First-principles data

Formula  Space group  System  Theory  Remark  Result
single gas-phase pair of neutral S and Ni atoms  -  lowest-energy electronic solution found, head-on encounter, energy as E_CM  scalar-relativistic MP2  not checked against measurements  internuclear separation at closest approach for E = 1 eV 1.498 Å; internuclear separation at closest approach for E = 3 eV 1.428 Å; internuclear separation at closest approach for E = 10 eV 1.291 Å; internuclear separation at closest approach for E = 30 eV 1.107 Å; internuclear separation at closest approach for E = 100 eV 0.875 Å; internuclear separation at closest approach for E = 1000 eV 0.4742 Å
OCCHCO adsorbed on the Ru (10-11) facet  -  -  RPBE//rev-vdW-DF2  the same calculation in rev-vdW-DF2 missed its lab check  energy of formation from H2O(g), CH4(g) and H2(g) 4.39 eV
the gas-phase ligand exchange HfI4 + SiH2Cl2 → HfClI3 + SiH2ClI  -  -  CCSD(T)//ωB97X-D3(BJ)  not checked against measurements  enthalpy change of the reaction at 298 K 5.8 kJ mol⁻¹
CuPt7  #225  -  DFT-r2SCAN  not checked against measurements  fraction of the Fermi surface area on open sheets 92 %; closed hole pocket share of the Fermi surface area 6 %
amorphous HfO2 and amorphous SiO2 between TiN(001) electrodes with 1.7 more O per nm²  -  O atom (bonded to 2 Si at 1.66 to 1.68 Å and 1 Ti at 2.41 Å; 2.3 Å into the amorphous SiO2 from the electrode's outer plane) in a stack  r2SCAN ΔSCF  atoms' shifts narrowly missed their lab check; one small model of the interface; the shift's zero is unsure by a few tenths of an eV; includes this model's interface dipole  O 1s core-level shift with respect to the mean binding energy in a-HfO2 3–5.5 Å from the metal 1.71 eV
Cl2 on an AlN(0001) slab with NH2 on three out of four top Al atoms and NH3 on the others  -  adsorbed as the whole molecule, 1.00 per square nanometre  RPBE-D3//r2SCAN+rVV10  not checked against measurements; the slab has an unscreened polarization field  binding energy to the surface (negative if bound) -0.63 eV
the gas-phase oxidative addition MoCp2 + H2O → MoHCp2(OH)  -  -  ωB97X-D3(BJ)  -  reaction entropy ΔS_r (298 K, 1 bar) -178.1 J/(mol K); ΔZPE of reaction 12.3 kJ mol⁻¹
fluorinated anatase TiO2(001), with 4.7 terminal F per nm²  -  etch step HBr(g) → Br (on 1 Ti) + H (on 1 O) (HBr splitting its H-Br bond, starting over Ti and O), 1.28 nm² cell  r2SCAN+rVV10  the saddle covers only a later part of the step  zero-point vibrational energy correction to the barrier from the adsorbed state -0.04 eV; zero-point energy correction to the transition-state energy, relative to the separated reactants -0.01 eV
gas-phase dissociative ionization e⁻ + ZnMe(NCO) → Zn(NCO) + CH3⁺ + 2 e⁻  -  -  ωB97M-V//ωB97X-D3(BJ)  not checked against measurements  thermochemical threshold E_th(0 K) 13.10 eV
H–N bond scission of NH* to H* + N* over the Al termination of Al3Ti(110)  -  -  rev-vdW-DF2  -  transition-state N–H bond length for the bond being broken 1.54 Å; modulus of the imaginary harmonic frequency of the transition structure on a rigid slab 1288 cm^-1; net Bader charge on the adsorbate in the activated complex -2.12 e; zero-point energy correction to the forward activation energy -0.18 eV
the aqueous cleavage of the Si-N bond of Si(NHSiH3)3-NH2 (a cluster model of silicon nitride) by NH2O⁻  -  3 further explicit waters, etchant at 1 mol/L, associative path  ωB97M-V/SMD//B3LYP-D4  this method missed its lab check  free energy of the pre-reaction complex with respect to the isolated reactants at 25 °C 19.1 kJ mol⁻¹; ΔG of TS1 for Si-O bond formation at 25 °C with respect to the separate reactants 55.2 kJ mol⁻¹; relative Gibbs energy of intermediate 1 (adduct, 25 °C, separated reactants = 0) 40.4 kJ mol⁻¹; free energy of the hydrogen-transfer transition state TS2 with respect to the isolated reactants at 25 °C 46.7 kJ mol⁻¹; free energy of intermediate 2 (an adduct) with respect to the isolated reactants at 25 °C 38.1 kJ mol⁻¹; Gibbs free energy of TS3 (Si-O bond formation) relative to the separated reactants at 25 °C 65.0 kJ mol⁻¹
adsorbed cyclo-CH2CH2CH2CH2CH2CH2CH2CH2 on the (111) surface of rhodium  -  -  optB88-vdW//rev-vdW-DF2  the same calculation in rev-vdW-DF2 missed its lab check on binding energies  harmonic-oscillator adsorption free energy at 10 Pa, 200 °C 0.20 eV; harmonic-oscillator adsorption free energy at 10 Pa, 300 °C 0.45 eV; harmonic-oscillator adsorption free energy at 10 Pa, 400 °C 0.70 eV
wurtzite AlN with Ca on 8.33% of the cation sites and Hf on 8.33% of the cation sites  -  (0001) film at +3% biaxial strain, one quasi-random Al40Ca4Hf4N48 cell, single domain  r2SCAN+rVV10  -  clamped-ion contribution to the piezoelectric constant e33 -0.29 C/m²; e33 (internal-strain contribution) 2.81 C/m²; C33 (clamped-ion) 377 GPa
gas-phase reaction W(vinyl)F5 → WF5 + vinyl  -  -  CCSD(T)//PBE0-D3(BJ)  not checked against measurements  enthalpy of bond dissociation at 298 K 232.9 kJ mol⁻¹
H2 on CO/Ir(111) at a precoverage of 5.8 CO/nm²  -  supercell area of 1.03 nm²  r2SCAN+rVV10//rev-vdW-DF2  the same calculation in rev-vdW-DF2 missed its lab check on clean surfaces  ΔE_ads (negative for stable adsorption) -0.09 eV; ΔΔE_ads vs. clean surface (positive = weaker binding) -0.04 eV
amorphous In-Ga-Zn oxide (In:Ga:Zn = 4:2:3)  -  O atom (of a hydroxyl; neighbours Ga at 1.95 Å (which has 3 O), Zn at 2.26 Å (4 O), In at 2.35 Å (5 O); H at 1.022 Å; 1.02 Å from the defect) at interstitial H (charge -1; as a hydroxyl; nearest metals Zn at 2.3 Å, Ga at 2.3 Å, Zn at 2.6 Å, Zn at 2.7 Å and In at 2.7 Å)  r2SCAN ΔSCF  a learned potential made the glass; metals trap two of the electrons, and in HSE06 such forms are almost never as stable as charge +1; without the cell's charged background, about 0.2 eV higher per unit of positive charge  O 1s XPS binding energy shift vs. the mean over O atoms in the defect-free film 0.69 eV
amorphous InGaZnO4 (cooled at 270 K/ps)  -  O atom (bonded to 1 In, 1 Ga and 2 Zn; 3.50 Å from the defect) at interstitial H (charge +1; as a hydroxyl; nearest metals In at 2.4 Å, In at 2.6 Å, Zn at 2.8 Å, Zn at 2.8 Å and Ga at 2.8 Å)  LAK on r2SCAN geometries  such values missed their lab check; a learned potential made the glass  ¹⁷O quadrupolar coupling constant C_Q 1.38 MHz
amorphous SiO2 with 4.1 OH/nm²  -  reaction CHO2* + H2 → HCOOH + H* at a full inhibitor layer of HCOOH (bound by HCOOH + OH* → CHO2* + H2O; 4.1 per nm²), 1.45 nm² periodic slab, gas held at 10 Pa  transition-state theory on HSE06-D3(BJ)//r2SCAN+rVV10  r2SCAN+rVV10 missed its lab check on layers' densities and losses; one patch of a glass that a learned potential made; the loss may only thin the layer; the slab has a lower form  log10 of the net rate per site in s⁻¹ at 150 °C, ignoring competing reactions -12.0; log10 of the net rate per site in s⁻¹ at 250 °C, ignoring competing reactions -9.3; log10 of the net rate per site in s⁻¹ at 350 °C, ignoring competing reactions -7.6; log10 of the net rate per site in s⁻¹ at 450 °C, ignoring competing reactions -6.3
the gas-phase protolysis SiCl(CH3)3 + HCl → SiCl2(CH3)2 + CH4  -  -  ωB97X-D3(BJ)  -  entropy of activation at 298 K and 1 bar (singlet pathway, from separated reactants) -144.6 J/(mol K); ΔE_ZPE (singlet TS minus separated reactants) 6.9 kJ mol⁻¹
zinc-blende ZnSe  F-43m  Hf on Zn's site  DD-RSH-CAM  -  free-to-bound emission linewidth at 300 K (hole capture in charge state +1) 0.32 eV
Pt(111), with a quarter layer of O in fcc hollows (2×2)  -  band of the antisymmetric Pt-O stretch of O bonded to three Pt (8 modes per cell), 1.1 nm² cell  r2SCAN+rVV10  such values missed their lab check in r2SCAN+rVV10  ω_harm (lowest mode of the band) 427 cm^-1; harmonic wavenumber of the highest mode in the band 436 cm^-1
HfO2  Pca21  vacancy of Hf, net spin 0 μB at charge 0 and 1 μB at charge -1  HSE06 + one-dimensional multiphonon theory  the same atoms are lower as another defect; a lower electronic state was found; the carrier changes its orbital on the way; one vibration describes it poorly; other routes probably dominate; such values missed their lab check badly, and real capture can be far faster  direct NMP hole capture cross section, 300 K, charge state -1 2.5e-20 cm²; direct NMP hole capture cross section, 450 K, charge state -1 8.9e-19 cm²; direct multiphonon hole capture coefficient at 300 K for the defect in charge state -1 1.5e-13 cm³/s; E_a of the hole-capture cross-section σ_p(T) around 300 K (initial charge state q = -1) 0.28 eV
tetragonal (P42/nmc) HfO2 with Sc on 6.25% of the cation sites and compensating vacancies on 1.56% of the O sites  -  clamped to the polar phase's (001) plane at -1% biaxial strain, in its own lowest orientation, one quasi-random Hf30Sc2O63 cell  DFT (LDA)  not checked against measurements  average high-frequency dielectric constant ε_∞ 5.19
Sn_4 cluster on Si(111):H with each top-layer Si atom bonded to one H  -  lowest-energy structure found, unreacted with the surface  DFT-PBEsol  the same calculation in r2SCAN+rVV10 missed its lab check; rests on an intact structure that is metastable against reacting with the surface; the flat form isn't level  energy per atom to break the cluster up completely into isolated adatoms on the surface 1.58 eV; ΔE for detaching one adatom to infinite separation on the surface 2.36 eV; fragmentation energy into adsorbed clusters of 2 and 2 atoms 2.67 eV